Crystal & Space group & Case & Functional & Remark & Result \\
\hline
Cd2Pb4S3Se3 & C2/m, No. 12 & - & r2SCAN+rVV10+SOC & - & hole mass (harmonic mean over directions) 0.238 m_e \\
MgLiCl2Br & P21/m, No. 11 & (010) facet, 11.3 Å thin film & r2SCAN & - & electron affinity 1.91 eV \\
Al4GaNAs4 & Cm, No. 8 & neutral N vacancy, simulation box of 50 atoms & LDA & doubtful: the moment doesn't fit the electron count, so bands are partly filled on this k-mesh & net spin moment of the cell 0.803 μB; largest spin moment on one atom 0.041 μB \\
ScY2Ge2 & P4/mbm, No. 127 & - & PET-OMAD-S (machine-learned potential) & - & energy of formation -0.91 eV/atom \\